DFT-HSE06 run on ReIrGa2Al2 (#22) finished: calculated minimum direct band gap = 2.09 eV
DFT-HSE06 run on TlAu3Se2 (#164) finished: calculated minimum direct band gap = 1.72 eV, theoretical density = 9.01 g/cc, formation energy ΔEcp relative to the most competing phases = 26 meV atom⁻¹